Task: estimate the LAK on r²SCAN geometries result for an H atom (of a hydroxyl; nearest O at 0.986 and 1.68 Å; its O has In at 2.13 Å (which has 5 O), In at 2.16 Å (6 O)) at interstitial H (charge -1; as a hydroxyl; nearest metals In at 2.4 Å, In at 2.5 Å, In at 2.7 Å, In at 2.9 Å and Ga at 3.2 Å) in a-In–Ga–Zn–O with cation ratio In:Ga:Zn = 10:1:1 (remark: such values missed their lab check, which had only other elements; a learned potential made the glass; it may ionize in a larger cell; metals trap two of the electrons, and in HSE06 such forms are almost never as stable as charge +1; includes a lasting rearrangement of the glass).
Answer: ²H C_Q 0.225 MHz and EFG asymmetry parameter η 0.08

Task: estimate the LAK on r²SCAN geometries result for an H atom (of a hydroxyl; nearest O at 0.971 and 2.13 Å; its O has In at 2.25 Å (which has 5 O), In at 2.29 Å (6 O), In at 2.32 Å (6 O)) at interstitial H (charge +1; as a hydroxyl; nearest metals Zn at 2.4 Å, In at 2.6 Å, Zn at 2.8 Å, In at 2.9 Å and In at 2.9 Å) in a-In-Zn-O (cation ratio In:Zn = 2:1) (remark: such values missed their lab check, which had only other elements; a learned potential made the glass).
Answer: ²H C_Q 0.279 MHz and EFG asymmetry parameter η 0.08